Compound; Symmetry; Case; Method; E_vac − E_CBM [eV]
CuAlO(AsO4); P21/c; (10-2) surface, ending in O over O, from the bulk band edges; hybrid DFT (HSE06); 4.18
(0 0 1) Ag2BaS4Ti surface; I222, orthorhombic; outermost layer Ag, subsurface 2 S, from the bulk band edges; DFT (r2SCAN); 4.32
(1 0 -1) Hg2(H4TeO6)(H6TeO6)·2H2O surface; P-1, triclinic; outermost layer half a plane of H, subsurface H, HO, O, HO2 (out of HO3), Hg and Te, from the bulk band edges; r2SCAN+rVV10; 3.20
(0 0 1) GeSi3 surface; P-4m2, tetragonal; outermost layer Ge, subsurface Si, from the bulk band edges; DFT (r2SCAN); 4.37